Au cluster with 2 atoms on Rh(111), unreacted with the surface; RPBE (remark: the same calculation in r2SCAN+rVV10 missed its lab check); energy of the heaped or upright form less the flat-lying form 1.04 eV
Fe_6 cluster on monolayer MoS2, unreacted with the surface; r2SCAN+rVV10 (remark: this method missed its lab check; its magnetic state differs between methods; the flat form isn't level); energy of the heaped or upright form less the flat-lying form -1.33 eV
Rh_n (n = 4) on bare rutile-phase TiO2(110), unreacted with the surface; r2SCAN+rVV10 (remark: this method missed its lab check; depends on the slab's thickness); energy of the heaped or upright form less the flat-lying form 0.17 eV
Ir_3 on clean TaC(100), unreacted with the surface; PBEsol (remark: the same calculation in r2SCAN+rVV10 missed its lab check); energy of the heaped or upright form less the flat-lying form 1.34 eV
Nb cluster with 5 atoms on Cu(111), unreacted with the surface; PBEsol (remark: the same calculation in r2SCAN+rVV10 missed its lab check); energy of the heaped or upright form less the flat-lying form 0.47 eV
Pd 6-mer on monolayer hexagonal BN, unreacted with the surface; HSE06+D3(BJ)//r2SCAN+rVV10 (remark: the same calculation in r2SCAN+rVV10 missed its lab check; the flat form may be barely stable, or a saddle); energy of the heaped or upright form less the flat-lying form -1.87 eV
Au 5-atom cluster on α-cristobalite SiO2(101) with 4.9 F per square nanometre, unreacted with the surface; PBEsol (remark: the same calculation in r2SCAN+rVV10 missed its lab check; the flat form isn't level); energy of the heaped or upright form less the flat-lying form 0.00 eV
5-atom Mo cluster on TiN(111), with a full layer of O in the places of the next N, and H on one O in three, unreacted with the surface; PBEsol (remark: the same calculation in r2SCAN+rVV10 missed its lab check; rests on an intact structure that is metastable against reacting with the surface; an idealized termination); energy of the heaped or upright form less the flat-lying form -1.41 eV
a 6-atom Rh cluster on bare RuO2(110), unreacted with the surface; PBEsol (remark: the same calculation in r2SCAN+rVV10 missed its lab check; the slab's magnetism may be an artefact); energy of the heaped or upright form less the flat-lying form -0.17 eV
Pt_5 on clean MgO(100), unreacted with the surface; rev-vdW-DF2 (remark: the same calculation in r2SCAN+rVV10 missed its lab check; the flat form may be barely stable, or a saddle); energy of the heaped or upright form less the flat-lying form -2.10 eV
5-atom In cluster on Ru(0001), with a full layer of H in fcc hollows, unreacted with the surface; PBEsol (remark: the same calculation in r2SCAN+rVV10 missed its lab check; a larger cell may hold a lower, longer shape); energy of the heaped or upright form less the flat-lying form 0.42 eV
Pt_5 on clean AlN(10-10), unreacted with the surface; r2SCAN+rVV10 (remark: this method missed its lab check; a larger cell may hold a lower, longer shape); energy of the heaped or upright form less the flat-lying form 0.23 eV